Calculated properties

PrB₆(111)/hexagonal Si₃N₄(10-10) interface | r2SCAN+rVV10 with HSE06 band edges (remark: this method failed a lab check: a barrier's change between two metals on one substrate; 4f levels left out) | electron injection barrier 3.69 eV | hole injection barrier 2.10 eV